Simulation summary

Within r²SCAN+U, monoclinic Fe1 Ir1 La1 O6 (space group P2<sub>1</sub>/m, no. 11) is found to have a density of 6.85 g/cm³ and an energy above competing phases of 36 meV/atom.
Within r2SCAN, Mg2InGaO5 (space group P63mc) is found to have a bulk modulus of 156 GPa.
Within r²SCANh, ZnBe3Se4 (space group I-42m) is found to have a magnetic moment of 0.0 μB per atom.
tetragonal C1 Lu1 Ni1 (space group P4<sub>2</sub>/mmc, no. 131) was studied in r2SCAN, where its bulk modulus equals 154 GPa.
Sr2GaSbO6 (space group R-3) was studied in r2SCAN, where its density equals 6.30 g/cm³, its energy above competing phases equals -13 meV/atom and its cohesive energy equals 5.07 eV/atom. In experiments on Sr2GaSbO6 (tetragonal, I4/m), the density is 6.22 g/cm³.
cubic F8 Li6 Mg1 (space group Fm-3m, no. 225) (compare: mixture) was studied in BEEF-vdW against the same mixture, where its energy in BEEF-vdW above the mixture of its competing phases equals 35 meV per atom.
orthorhombic Br4 Co1 Na2 (space group Cmmm, no. 65) was studied in r²SCAN+rVV10, where its density equals 3.75 g/cm³ and its cohesive energy equals 3.12 eV/atom.
orthorhombic copper carbodiimide (space group Cmcm, no. 63) was studied in r2SCAN, where its density equals 3.94 g/cm³, its energy above competing phases equals 318 meV/atom, its cohesive energy equals 4.95 eV/atom and its states at Fermi level equals 0.22 per eV per atom.